Computed values

According to DFT (PBEsol), Sc/F co-doped CaTiO3 perovskite (1 Sc replacing Ti and 1 F replacing O per 8 f.u.) (lowest-energy configuration found, zero stress, space group P1, pseudocubic axes with a ≤ b ≤ c) (remark: not checked against measurements; functionals disagree on how polar it is; the cell is polar, so this may be a frozen ferroelectric's response; includes local shifts around the defects) has an ionic contribution to the polarization based on formal charges of 5.5 μC/cm².